First-principles data

PdAu3 in Pmm2, neutral interstitial O atom (O_i), 32-atom cell | PBEsol | N(E) within ~0.4 eV of EF: 0.412 states/eV per atom
Cu3AsS4 in P-43m | HSE06 | N(E) within ~0.4 eV of EF: 0.136 states/eV per atom
Ti5Ru6Zn in C2/m, Hf atom occupying a Ti lattice site (Hf_Ti) (site 2 of 3), 1 in 10 | optB88-vdW | N(E) within ~0.4 eV of EF: 0.479 states/eV per atom
Ti2RhCuAl8 in P4/mmm, Hg substituting for Al (next to 5 Al, 2 Rh and 2 Ti), 1 in 16 | HSE06 | N(E) within ~0.4 eV of EF: 0.375 states/eV per atom
MgHf12In3 in P4/mmm | HSE03 | N(E) within ~0.4 eV of EF: 0.731 states/eV per atom
Ti3Se4 in P63/m | rev-vdW-DF2 (remark: doubtful: the average over energy may be far from the value at the Fermi level itself, and can even change the other way) | N(E) within ~0.4 eV of EF: 0.625 states/eV per atom
KCuF3 in Pm-3m, neutral Cu vacancy, 40-atom cell | HISS | N(E) within ~0.4 eV of EF: 0.172 states/eV per atom
ZrGaSe in P4/nmm, neutral Se-on-Ga antisite defect (Se_Ga), 24-atom cell | r2SCAN-L | N(E) within ~0.4 eV of EF: 0.311 states/eV per atom
MnPt4PdAs in P4/mmm, neutral Pd interstitial, 28-atom cell | LDA | N(E) within ~0.4 eV of EF: 0.457 states/eV per atom | spin polarization near the Fermi level: 32.68 % | net spin magnetic moment per cell: 17.26 μ_B | largest single-site spin moment (m_max): 3.826 μ_B
Pt5Pd3 in R-3m, neutral Pd monovacancy (V_Pd), 32-atom cell | HSE06 | N(E) within ~0.4 eV of EF: 1.135 states/eV per atom
delta-Pd2Al3, Fe atom occupying an Al lattice site (Fe_Al) (11-fold site), 1 in 18 | r2SCAN+rVV10 | N(E) within ~0.4 eV of EF: 0.285 states/eV per atom | spin polarization near the Fermi level: -12.30 % | net spin magnetic moment per cell: 3.596 μ_B | largest single-site spin moment (m_max): 3.441 μ_B
TiNbGaC in P-6m2, neutral Ga monovacancy (V_Ga) (next to 6 Ga and 6 Ti), 32-atom cell | SG4 | N(E) within ~0.4 eV of EF: 0.418 states/eV per atom
Zr6FeAs2 in P-62m, Sn substituting for As, 1 in 6 | LDA | N(E) within ~0.4 eV of EF: 0.956 states/eV per atom
L12 FePd3 in Pm-3m, In substituting for Pd, 1 in 24 | TM | N(E) within ~0.4 eV of EF: 0.906 states/eV per atom | spin polarization near the Fermi level: -54.87 % | net spin magnetic moment per cell: 33.48 μ_B | largest single-site spin moment (m_max): 3.328 μ_B
La2NTe in Cccm, neutral N interstitial, 32-atom cell | r2SCAN+D3(BJ)-ATM | N(E) within ~0.4 eV of EF: 0.407 states/eV per atom
Ta12V in R-3m, neutral V vacancy, 52-atom cell | r2SCAN | N(E) within ~0.4 eV of EF: 0.872 states/eV per atom
TiMnTe4 in P-3m1, Sn substituting for Ti, 1 in 4 | r2SCAN+rVV10 | N(E) within ~0.4 eV of EF: 0.435 states/eV per atom | spin polarization near the Fermi level: 33.34 % | largest single-site spin moment (m_max): 3.709 μ_B
HfTiBr6 in P-31m | LDA | N(E) within ~0.4 eV of EF: 0.509 states/eV per atom | spin polarization near the Fermi level: 55.88 % | largest single-site spin moment (m_max): 0.580 μ_B
TaRuRh2 in P4/mmm, neutral interstitial H atom (H_i), 32-atom cell | HSE06 | N(E) within ~0.4 eV of EF: 0.447 states/eV per atom
Ca3YHf2As6 in C2/m, neutral As monovacancy (V_As) (site 2 of 2), 36-atom cell | HSE12s | N(E) within ~0.4 eV of EF: 0.083 states/eV per atom
Pd5AuAg2 in Pbam, neutral Ag monovacancy (V_Ag), 32-atom cell | HSE06 | N(E) within ~0.4 eV of EF: 0.618 states/eV per atom
Mn2ZnO6 in P-31m, neutral O monovacancy (V_O), 27-atom cell | MS-PBEl | N(E) within ~0.4 eV of EF: 0.345 states/eV per atom | spin polarization near the Fermi level: 96.50 % | net spin magnetic moment per cell: 14 μ_B | largest single-site spin moment (m_max): 2.557 μ_B
Ti4CoCu3 in I4mm, neutral Ti monovacancy (V_Ti) (site 2 of 3), 32-atom cell | GAM | N(E) within ~0.4 eV of EF: 0.954 states/eV per atom
Zr3RhCu2Al3 in P31m | AM05 | N(E) within ~0.4 eV of EF: 0.795 states/eV per atom
LaRuIn5 in P4/mmm, neutral In vacancy (12-fold site), 28-atom cell | HISS | N(E) within ~0.4 eV of EF: 0.433 states/eV per atom
Hf6RuIn2 in P-62m, neutral Ru-on-Hf antisite (13-fold site), 27-atom cell | r2SCAN | N(E) within ~0.4 eV of EF: 0.839 states/eV per atom
Ca5AuZn4 in P4/mmm | vdW-DF-C09 | N(E) within ~0.4 eV of EF: 0.657 states/eV per atom | modulus of rigidity (Hill average): 24.42 GPa | Young's modulus E in the Hill approximation: 61.89 GPa | elastic constant C11: 62.18 GPa | elastic constant C12: 37.40 GPa | elastic constant C13: 35.53 GPa
Pt2Al in Pnma | HISS | N(E) within ~0.4 eV of EF: 0.267 states/eV per atom
BaRh2GaAs in I4mm, P atom occupying an As lattice site (P_As), 1 in 5 | PBEsol | N(E) within ~0.4 eV of EF: 0.353 states/eV per atom
Sc3Se2 in Pnma, W atom occupying a Sc lattice site (W_Sc) (site 2 of 3), 1 in 24 | MS-PBEl | N(E) within ~0.4 eV of EF: 0.570 states/eV per atom
ZrPdZn11 in P-1, neutral Zn monovacancy (V_Zn) (next to 2 Pd and 8 Zn), 26-atom cell | PBEsol | N(E) within ~0.4 eV of EF: 0.355 states/eV per atom
BaRu2O8 in C2/m | LDA | N(E) within ~0.4 eV of EF: 0.710 states/eV per atom | spin polarization near the Fermi level: 22.86 % | largest single-site spin moment (m_max): 0.417 μ_B